| Formula | Space group | Case | Functional | Result |
|---|---|---|---|---|
| hexagonal zinc telluride | No. 186 | applied [1$\bar{1}$00]–[11$\bar{2}$0] shear of +3.6% | vdW-DF3-opt1 | energy relative to the unstrained cell 2.598 meV/atom; shear stress 0.817 GPa |
| TlGaSSe | No. 186 | +3.6% equibiaxial strain in (0001) | r²SCAN+D3(BJ) | energy relative to the unstrained cell 17.20 meV/atom; mean in-plane stress, positive in tension 2.780 GPa |